Simulation summary

Si7C (P-43m), neutral C vacancy, 32-atom cell / DFT-PBE / mean outward NN displacement Δr around the defect 0.069 Å / maximum host-atom displacement 0.069 Å
L12 PdAu3, (111)-oriented surface, 7.1 Å film / DFT-PBE / workfunction 5.2 eV